Calculated properties

| Crystal | Space group | Method | Remark | Lowest q = 0 optical phonon frequency ν_opt (minus sign if imaginary) [cm^-1] |
|---|---|---|---|---|
| Ga₃GeLa₃ | Imm2 | SevenNet-0 (machine-learned potential) | - | 35.76 |
| Co₂FeNi₄ | R3m | EAM (force field) | - | 56.65 |
| O₆PtSrW | P312 | PET-OMAD-S (machine-learned potential) | - | 99.29 |
| C₂InSiZr₄ | P6̄m2 | PET-OMat-S (machine-learned potential) | - | 64.77 |
| IrLaPtSi₂ | P4/nmm | PET-OMAD-S (machine-learned potential) | - | 73.26 |
| Au₄Ta | I4/mmm | EAM (force field) | doubtful: it relaxed to a cell whose proportions differ from the given one's by over 8% | 36.98 |
| YHfNi2Al4 | Amm2 | PET-OMat-S (machine-learned potential) | - | 104.3 |
| CdHg₂S₃ | Cc | PET-MAD-S 1.6+D3(BJ) (machine-learned potential) | - | 15.56 |
| AsCa₂Cu₂P | P6̄m2 | PET-MAD-S 1.6 (machine-learned potential) | - | 91.53 |
| Te₃TiZr | P2₁/m | DFT-PBEsol | - | 63.81 |
| O₆SbTeTl | P312 | SevenNet-0 (machine-learned potential) | - | 46.17 |
| Co₃Fe₄Ni₂Pt | Amm2 | DFT-PBEsol | - | 104.0 |